crystal	symmetry	case	theory	highest spin moment of any atom [μB]
Fe8Co7Ni	P4/mmm	at 6 GPa	DFT-PBE	2.781
BaMn3Ni6P5	P63/mmc	-	DFT-PBE	0.000